DFT results

Crystal  System  Functional  Remark  Result
fcc Rh(111) / Ir2Si-terminated MnP-type IrSi(101) junction  listed from the bottom up, matched at 12:3 surface cells, strained by up to 2.4%, close-packed rows parallel  PBEsol + Landauer transport  the same calculation in r2SCAN missed its lab check on sharp joins of pure metals; an idealized interface; may not be converged; a lower structure may exist  area-normalized resistance 5.31 fΩ m²; ⟨R⟩ for electrons impinging from the bottom Rh lead 94.0 %; mean electron reflection probability for incidence from the upper IrSi 41.8 %; conductance per area from the Landauer formula 0.1280 ×10¹⁵ S/m²
the bcc Mo(110) / P-3m1 Pt2Al3(11-20) junction  listed from the bottom up, matched at 11:2 surface cells, strained by up to 0.6%, each crystal's close-packed rows turned from the last one's by 9°  PBEsol + Landauer transport  the same calculation in r2SCAN missed its lab check on sharp joins of pure metals; an idealized interface  area-normalized resistance 2.30 fΩ m²; ⟨R⟩ for electrons impinging from the bottom Mo lead 77.8 %; mean electron reflection probability for incidence from the upper Pt2Al3 44.5 %; conductance per area from the Landauer formula 0.2657 ×10¹⁵ S/m²